Calculated properties

crystal & symmetry & method & lowest optical phonon frequency at Γ (imaginary shown as negative) [cm-1] \\
\hline
Al$_{2}$NiTi & I4/mmm & MACE-MPA-0 (machine-learned potential) & 151.0 \\
A15 OsMo$_{3}$ & - & DFT-PBEsol & 92.11 \\